Within r²SCAN+rVV10, GaAl3O6 (P-1, triclinic) is found to have a net magnetization of 0.0 μB per atom.

Within DFT (r2SCAN), Ti3O(PO4)3 (P2_1/m, monoclinic) is found to have a net magnetization of 0.0 μB per atom.

Ti6GeC4As (P-6m2, hexagonal) was studied in DFT (r2SCAN), where its net magnetization equals 0.0 μB per atom.

Within r²SCAN+U, Mn3Cr3O8 (C2/m, monoclinic) is found to have a net magnetization of 0.2 μB per atom.